Calculated properties

1. Au₆SrSi₂ (P4/mmm): r2SCAN optical absorption per unit volume of a small spherical particle in water between 400 and 700 nm 18 μm²/μm³, optical absorption per unit volume of a small spherical particle in water between 700 and 1350 nm 5.1 μm²/μm³